DFT results

compound & system & theory & shortest W-C distance (center to ligand) [Å] & longest W-C distance (center to ligand) [Å] & W-O distance (center to ligand) [Å] & smallest C-W-C angle [degrees] & largest C-W-C angle [degrees] & smallest C-W-O angle [degrees] \\
\hline
gaseous W(CO)4(thf) & name: tetracarbonyl(tetrahydrofuran)tungsten & ωB97X-D3(BJ) & 1.948 & 2.040 & 2.196 & 86 & 170 & 95 \\